Calculated properties

DFT-PBE predicts that orthorhombic Na₃NbSe₄ in #31 has a theoretical direct band gap of 2.17 eV.

DFT-HSE06 predicts that cubic Tl₃NbSe₄ in #217 has a theoretical direct band gap of 2.76 eV.

Experiment gives HgSe (F-43m) a band gap of 0.0 eV (zero-gap material). DFT-HSE06 predicts that orthorhombic HgSe in #62 has a theoretical direct band gap of 2.25 eV.

DFT-r2SCAN predicts that K2CdO2 in Pbcn has a theoretical direct band gap of 1.88 eV.

DFT-HSE06 predicts that tetragonal Na₄SeS in #123 has a theoretical direct band gap of 3.20 eV.

DFT-HSE06 predicts that trigonal KI₇O₁₈ in #143 has a theoretical direct band gap of 4.31 eV and a theoretical band gap with SOC of 3.97 eV.

DFT-HSE06 predicts that Ba2VSeS4 in P-1 has a theoretical direct band gap of 2.05 eV.

r²SCAN+U gives triclinic Li₃Ti₃Cl₁₄ in #1 a theoretical direct band gap of 1.41 eV.